## Ge-Si bond oxidation in SiGe (modeled as a GeH(SiH₃)₂-SiH₃ cluster) by peracetic acid (PAA) in aqueous solution, oxidation by a one-step mechanism, 1 mol dm⁻³ etchant, 3 explicit water molecules added
PBE0-D3(BJ)/SMD//B3LYP-D4 results
remark: this method missed its lab check
transition-state Gibbs free energy relative to separated reactants, Ge-O and Si-O formation, Ge-Si and O-O cleavage and 4 H transfers at 25 °C: 92.9 kJ/mol